{"compound": "gas-phase dissociative electron attachment e⁻ + GaMe2(SiMe3) → GaMe2 + SiMe3⁻", "method": "CCSD(T)//ωB97X-D3(BJ)", "remark": "not checked against measurements", "thermochemical threshold Eth(0 K) [eV]": 2.09}
{"compound": "gas-phase dissociative electron attachment e⁻ + SnCl3(hfac) → SnCl3⁻ + hfac", "system": "hfac: hexafluoroacetylacetonato", "method": "r²SCAN-D4//ωB97X-D3(BJ)", "remark": "not checked against measurements", "thermochemical threshold Eth(0 K) [eV]": -1.04}
{"compound": "the gas-phase dissociative electron attachment e⁻ + GaMe2(iPr-amd) → GaMe2 + iPr-amd⁻", "system": "iPr-amd: N,N'-diisopropylacetamidinato", "method": "ωB97M-V//ωB97X-D3(BJ)", "remark": "not checked against measurements", "thermochemical threshold Eth(0 K) [eV]": 2.38}
{"compound": "gas-phase dissociative ionization e⁻ + Ti(C5Me5)H3 → Ti(C5Me5)H2⁺ + H + 2 e⁻", "method": "PBE0-D3(BJ)//ωB97X-D3(BJ)", "remark": "not checked against measurements", "thermochemical threshold Eth(0 K) [eV]": 8.73}
{"compound": "the gas-phase ion-pair formation e⁻ + Sc(vinyl)3 → Sc(vinyl)2⁺ + C2H3⁻ + e⁻", "method": "CCSD(T)//ωB97X-D3(BJ)", "remark": "not checked against measurements", "thermochemical threshold Eth(0 K) [eV]": 8.65}
{"compound": "gas-phase dissociative electron attachment e⁻ + Mo(C2Me2)(CO)5 → Mo(CO)5⁻ + MeC≡CMe", "system": "C2Me2: 2-butyne", "method": "PBE0-D3(BJ)//ωB97X-D3(BJ)", "remark": "not checked against measurements", "thermochemical threshold Eth(0 K) [eV]": -0.90}
{"compound": "gas-phase dissociative attachment (e + (SiCl3)2O → SiCl3⁻ + SiCl3O)", "system": "parent molecule: hexachlorodisiloxane", "method": "CCSD(T)//ωB97X-D3(BJ)", "remark": "not checked against measurements", "thermochemical threshold Eth(0 K) [eV]": 3.12}
{"compound": "gas-phase dissociative electron attachment e⁻ + SiMe3(NHtBu) → SiMe3 + NHtBu⁻", "method": "CCSD(T)//ωB97X-D3(BJ)", "remark": "not checked against measurements", "thermochemical threshold Eth(0 K) [eV]": 3.59}
{"compound": "gas-phase ion-pair formation e⁻ + PdF(hfac) → Pd(hfac)⁺ + F⁻ + e⁻", "system": "hfac: hexafluoroacetylacetonato", "method": "ωB97M-V//ωB97X-D3(BJ)", "remark": "not checked against measurements", "thermochemical threshold Eth(0 K) [eV]": 8.66}
{"compound": "the gas-phase ion-pair formation e⁻ + V(NtBu)Br3 → VBr3⁻ + NtBu⁺ (rearranged) + e⁻", "method": "B2GP-PLYP-D3(BJ)//ωB97X-D3(BJ)", "remark": "not checked against measurements; the double hybrid and the other functionals disagree", "thermochemical threshold Eth(0 K) [eV]": 8.34}
{"compound": "the gas-phase dissociative electron attachment e⁻ + As(NEt2)2(OH) → As(NEt2)(OH) + NEt2⁻", "method": "r²SCAN-D4//ωB97X-D3(BJ)", "remark": "not checked against measurements", "thermochemical threshold Eth(0 K) [eV]": 1.63}
{"compound": "gas-phase dissociative electron attachment e⁻ + MnCp(CO)2(PH3) → Mn(CO)2(PH3) + Cp⁻", "method": "ωB97M-V//ωB97X-D3(BJ)", "remark": "not checked against measurements; the double hybrid and the other functionals disagree", "thermochemical threshold Eth(0 K) [eV]": 2.66}
{"compound": "gas-phase dissociative ionization e⁻ + Zr(NMe2)3(O2CH) → Zr(NMe2)3 + O2CH⁺ (rearranged) + 2 e⁻", "method": "B2GP-PLYP-D3(BJ)//ωB97X-D3(BJ)", "remark": "not checked against measurements", "thermochemical threshold Eth(0 K) [eV]": 13.28}
{"compound": "the gas-phase dissociative ionization e⁻ + ZrF(NMe2) → ZrF + NMe2⁺ (rearranged) + 2 e⁻", "method": "PBE0-D3(BJ)//ωB97X-D3(BJ)", "remark": "not checked against measurements; a ground state's spin is unsure", "thermochemical threshold Eth(0 K) [eV]": 9.88}
{"compound": "gas-phase dissociative electron attachment e⁻ + LaCl3(NMe3) → LaCl3⁻ + NMe3", "method": "r²SCAN-D4//ωB97X-D3(BJ)", "remark": "not checked against measurements", "thermochemical threshold Eth(0 K) [eV]": -0.06}
{"compound": "reaction MoCl6(g) + e⁻ → MoCl5⁻(g) + Cl(g)", "method": "CCSD(T)//ωB97X-D3(BJ)", "remark": "not checked against measurements; a large triples correction", "thermochemical threshold Eth(0 K) [eV]": -2.92}
{"compound": "the gas-phase ion-pair formation e⁻ + HfH(NMe2)2 → HfH(NMe2)⁻ + NMe2⁺ (rearranged) + e⁻", "method": "ωB97M-V//ωB97X-D3(BJ)", "remark": "not checked against measurements", "thermochemical threshold Eth(0 K) [eV]": 9.55}
{"compound": "gas-phase ion-pair formation e⁻ + PMe2(OSiMe3) → PMe(OSiMe3)⁺ + CH3⁻ + e⁻", "method": "CCSD(T)//ωB97X-D3(BJ)", "remark": "not checked against measurements", "thermochemical threshold Eth(0 K) [eV]": 9.85}
{"compound": "gas-phase dissociative ionization e⁻ + Ni(CO)2(CNMe) → Ni(CO)2 + CNMe⁺ + 2 e⁻", "system": "CNMe: methyl isocyanide", "method": "CCSD(T)//ωB97X-D3(BJ)", "remark": "not checked against measurements; some of this molecule's thresholds have a large triples correction", "thermochemical threshold Eth(0 K) [eV]": 12.93}
{"compound": "gas-phase dissociative ionization e⁻ + Zr(OMe)4(NHMe2) → Zr(OMe)4⁺ + HNMe2 + 2 e⁻", "method": "ωB97M-V//ωB97X-D3(BJ)", "remark": "not checked against measurements", "thermochemical threshold Eth(0 K) [eV]": 9.71}
{"compound": "gas-phase dissociative ionization e⁻ + PdCl2(tmeda) → PdCl2⁺ + tmeda + 2 e⁻", "system": "tmeda: tetramethylethylenediamine", "method": "B2GP-PLYP-D3(BJ)//ωB97X-D3(BJ)", "remark": "not checked against measurements", "thermochemical threshold Eth(0 K) [eV]": 14.21}
{"compound": "the gas-phase dissociative ionization e⁻ + SiCl3(OSiMe3) → SiCl2(OSiMe3)⁺ + Cl + 2 e⁻", "method": "CCSD(T)//ωB97X-D3(BJ)", "remark": "not checked against measurements", "thermochemical threshold Eth(0 K) [eV]": 11.79}
{"compound": "gas-phase ion-pair formation e⁻ + SeH(NHtBu) → Se(NHtBu)⁺ + H⁻ + e⁻", "method": "PBE0-D3(BJ)//ωB97X-D3(BJ)", "remark": "not checked against measurements", "thermochemical threshold Eth(0 K) [eV]": 9.82}
{"compound": "gas-phase dissociative ionization e⁻ + WCl5(NEt2) → WCl5⁺ + NEt2 + 2 e⁻", "method": "r²SCAN-D4//ωB97X-D3(BJ)", "remark": "not checked against measurements", "thermochemical threshold Eth(0 K) [eV]": 10.52}